Ag1 Ba2 Ca1 Sr1 (No. 123)
functional: r²SCAN
electric field gradient Vzz at Ag: -5.91 ×10²¹ V/m²
EFG asymmetry parameter η at the Ag site: 0.00

Au1 Bi2 Pd9 (No. 123)
functional: r²SCAN
electric field gradient Vzz at Bi: -3.91 ×10²¹ V/m²
EFG asymmetry parameter η at the Bi site: 0.00
Bi quadrupolar coupling constant CQ (absolute value): 39.9 MHz
highest Bi NQR frequency: 6.65 MHz